the reaction AlFI2* → AlFI* + I* on Al/Rh-terminated RhAl(110) | harmonic transition-state theory on r2SCAN+rVV10//rev-vdW-DF2 (remark: the same calculation in rev-vdW-DF2 missed its lab check on barriers; a bond is so stretched that an adsorbate may be little more than its pieces) | log10 of the forward rate constant in s⁻¹ (200 °C): 10.0 | log10 of the forward rate constant in s⁻¹ (300 °C): 10.5 | log10 of the forward rate constant in s⁻¹ (400 °C): 10.8
SiH2 adsorbed on bare C54-TiSi2(001), coverage 0.64 per nm², intact | r2SCAN+rVV10 (remark: the thin slab distorts; the surface is metastable, as it has a lower form) | work function change on adsorption: 0.05 eV